Simulation summary

MoWScB<sub>6</sub> (R3m, No. 160) / r2SCAN meta-GGA / magnetic moment 0.00 μB/atom
Sn<sub>4</sub>O<sub>7</sub>F (001) surface (Imm2, No. 44) / r2SCAN meta-GGA / surface energy 0.57 J/m2
ReW<sub>2</sub>B<sub>2</sub>C<sub>2</sub> (P6<sub>3</sub>mc, No. 186) / time-dependent r²SCAN / main peak of electron energy loss by TDDFT 27.8 eV
BiFeO4 (I41md) / r²SCAN+U / shear modulus 75 GPa / Young's modulus 197 GPa
AuIr<sub>9</sub>Zr<sub>8</sub>Sc<sub>2</sub>Sb<sub>10</sub> (010) surface (Cm, No. 8) / r²SCAN+rVV10 / surface energy 1.98 J/m2
HfMgCu<sub>2</sub>O<sub>4</sub> (P2/m, No. 10) / r2SCAN meta-GGA / mean linear thermal expansion at 300 K in the full quasi-harmonic approximation by r2SCAN 4.0 10⁻⁶/K / share of the positive part of the expansion at 300 K that modes with a negative Grüneisen parameter cancel, by r2SCAN 40 %
MgSi<sub>10</sub>C<sub>10</sub> (P3m1, No. 156) / HSE06 hybrid DFT / magnetic moment 0.00 μB/atom
Zn3Se2S (Cc) / r2SCAN meta-GGA / lattice thermal conductivity along a at 300 K by the Boltzmann equation in r2SCAN 15.34 W/(m K) / lattice thermal conductivity along b at 300 K by the Boltzmann equation in r2SCAN 13.69 W/(m K) / lattice thermal conductivity along c at 300 K by the Boltzmann equation in r2SCAN 15.02 W/(m K) / free path beyond which half of the heat is carried at 300 K by the Boltzmann equation in r2SCAN 205.9 nm / mean lattice thermal conductivity with one isotope of each element at 300 K by the Boltzmann equation in r2SCAN 15.11 W/(m K) / share of the heat-carrying phonons' scattering that is by four-phonon collisions at 300 K by the Boltzmann equation in r2SCAN 13.5 %